With SevenNet-0 (machine-learned potential), we obtain for Sr2SnTiO6 [P4/mmm] a formation energy of -2.70 eV per atom.
With HSE06@PBE, we obtain for ferroelectric lithium metaniobate [R3c] a calculated band gap of 5.47 eV. Experiment gives it a band gap of 4.0 eV (approximate value).
With DFT (PBE), we obtain for TiVGe4 [F222] (-0.8% uniaxial strain along [100]) a lattice constant a of 4.944 Å, a lattice constant b of 8.556 Å, a lattice constant c of 8.747 Å, a density of 6.989 g/cm³, a mean distance to the nearest neighbour of 2.610 Å and a shortest distance from Ti to its first shell of neighbours of 2.609 Å.
With DFT (PBE), we obtain for a free-standing 2D crystal of NbTe2 (niobium(IV) telluride) (+1.2% biaxial strain in its plane) a mean distance to the nearest neighbour of 2.829 Å, a height between the outermost atoms of 3.653 Å, a shortest distance from Nb to its first shell of neighbours of 2.829 Å and a longest distance from Nb to its first shell of neighbours of 2.829 Å.
Calculations on beta-elemental tin [I4_1/amd] with DFT (PBE) yield a lattice constant a of 5.915 Å, a lattice constant c of 3.220 Å, a density of 6.999 g/cm³ and a mean distance to the nearest neighbour of 3.065 Å. As measured, it has a = 5.82, c = 3.17 Å (white tin, 298 K) and a density of 7.28 g/cm³ (white (β), 298 K).
With PBE+D3, we obtain for AuGaSeTe [P-6m2] a volume of 28.6 Å³ per atom.
Calculations on ordered In0.75Al0.25N [C2/m] (+2% uniaxial strain along [001]) with PET-OMAD-S (machine-learned potential) yield a volume of 11.7 Å³ per atom.
Calculations on GaAlAsSb [Pmm2] (-1% uniaxial strain along [100]) with DFT (PBE) yield a volume of 26.7 Å³ per atom.
With HSE06@PBE, we obtain for ZnSnGe2O7 [C2] a calculated smallest direct gap of 4.196 eV.
Calculations on ZnCl2 (zinc(II) chloride) [Ibam] with DFT (PBEsol) yield an electron effective mass of 0.44 electron masses.
Calculations on a free-standing 2D crystal of HfZrP2I2 with DFT (PBE) (remark: doubtful) yield an electron affinity of 3.54 eV.
With GW (G₀W₀@PBE), we obtain for Sc2InAlN4 [P2/m] (-1% biaxial strain in the (001) plane) a calculated band gap of 2.50 eV.
With DFT (PBEsol), we obtain for RuWCN [Pmm2] (on the lattice of TaWCN) a mean distance to the nearest neighbour of 2.181 Å and a mean distance from the Ru site to its 6 nearest neighbours of 2.226 Å.
With rVV10, we obtain for PdPtGeSi [Pm] a density of states within about 0.2 eV of the Fermi level of 0.255 states/eV per atom.
Calculations on Zr3TiO8 [I-42m] (+1% biaxial strain in the (110) plane) with SevenNet-l3i5 (machine-learned potential) yield an energy relative to the unstrained cell of 0.469 meV/atom and a mean in-plane stress, positive in tension of 0.716 GPa.
Calculations on NiAs-type chromium monoantimonide [P6_3/mmc] with optB88-vdW yield a magnetic moment of 1.37 μB per atom.
Calculations on HfMoN2 [P-3m1] (P-3m1 order with 25% unlike pairs) with DFT (PBEsol) yield a calculated band gap of 0.00 eV.
With DFT (r2SCAN), we obtain for Ga5PAs4 [Cm] a formation energy of -0.47 eV per atom.
With HSE06@PBE, we obtain for PbGeSiO6 [P2] a calculated band gap of 3.31 eV.
Calculations on CoPt [Pm-3m] with DFT (PBE) (remark: without LO-TO splitting) yield a highest zone-center phonon of 195 cm⁻¹.
With DFT (PBE), we obtain for Ru2Ni2Cu3Al7 [P4mm] a volume of 13.1 Å³ per atom.
With GFN1-xTB (tight binding), we obtain for Ga3PAs2 [P3m1] an elastic constant C44 of 28.12 GPa, a Poisson's ratio (Hill average) of 0.284, a Vickers hardness (empirical estimate) of 4.609 GPa, a longitudinal speed of sound in a polycrystal of 4.694 km/s, a transverse speed of sound in a polycrystal of 2.577 km/s and an elastic Debye temperature of 298.7 K.
Calculations on AgSe [F-43m] with SevenNet-0 (machine-learned potential) yield a volume of 26.7 Å³ per atom.
With DFT-LDA, we obtain for Sr2HfSnO6 [P4/mmm] a calculated smallest direct gap of 2.810 eV.